First-principles data

When a-Al0.5Si0.5O0.39N0.91/gallium nitride is calculated with r2SCAN with hybrid band edges (remark: a learned potential made the glass; this method failed a lab check: barrier for electrons), the ΔE_c (Al0.5Si0.5O0.39N0.91 relative to GaN) is 2.246 eV.